Formula & Space group & System & Method & Remark & Result \\
\hline
(001)-oriented C6H8Li2O4 surface & P-1 & top layer H, then H and 2 H, from the bulk band edges & r²SCAN+rVV10 & - & electron affinity 0.64 eV \\
K6Na3GaSb4 & P6_3/mmc & V_K defect & r²SCAN+rVV10 with HSE06 band edges & further charges may be stable & zero-phonon energy for electron capture at a centre of charge 0 0.82 eV; lattice relaxation energy for electron capture by the 0 charge state 0.51 eV; ⟨ħω⟩ (e⁻ capture, initial q = 0) 15 meV; Huang–Rhys factor (lower bound) for electron capture in the 0 charge state 32.8; classical barrier for nonradiative electron capture in the 0 charge state 0.05 eV \\
CsNa2BO3 & Pmmn & (010) surface, ending in Na over CsBO3 & r²SCAN & - & displacement of surface sodium atoms away from the middle of the slab -0.37 Å \\
CsCdAsSe3 & P21/c & Cd on Cs's site & HSE06 & further charges may be stable & E(+1/-1) - E_VBM 1.77 eV; E_CBM - E(+1/-1) 1.06 eV \\
(110)-oriented calcium dicarbide surface & I4/mmm & top layer CaC2, then CaC2 & r²SCAN & - & surface energy per unit area 0.46 J m⁻² \\
HgCd2O3 & R-3m & V_Hg defect & r²SCAN with HSE06 band edges & further charges may be stable & number of unpaired spins in charge state +2 2; number of unpaired spins in charge state +1 1 \\
4H-carborundum & - & Ru_i defect & HSE06 & - & E(+2/+1) - E_VBM 2.13 eV; E_CBM - E(+2/+1) 1.01 eV; E(-1/-2) - E_VBM 2.47 eV; E_CBM - E(-1/-2) 0.67 eV \\
ZrIr0.75Mn0.25Ge & Pnma & chemically disordered alloy & r²SCAN & - & E_form -0.90 eV per atom \\
Ba2Bi2O5 & P21/c & Bi vacancy & r²SCAN with HSE06 band edges & - & number of unpaired spins in charge state -3 0.00 \\
(011)-oriented CaPd5P2 surface & Immm & top layer half a layer of Ca, then Pd & r²SCAN & - & average surface stress (f_xx + f_yy)/2 (positive in tension) 1.3 N/m \\
(01-12)-oriented Ca3ScAl8 surface & R3m & top layer half a layer of Ca, then 2 Al & r²SCAN & - & E_vac − E_F 3.21 eV \\
Sr2InTaO6 & I4/m & Mg_In defect & r²SCAN with HSE06 band edges & further charges may be stable; The perfect crystal gains by a distortion that a defect or a carrier set off in another calculation, so it is probably unstable at 0 K, and these numbers are for the undistorted form & PL FWHM (300 K, electron capture, initial charge 0) 0.68 eV \\